compound  symmetry  theory  mean electron mass [m_e]
BaAl<sub>2</sub>HfO<sub>6</sub>  R32, No. 155  GGA-PBEsol  0.53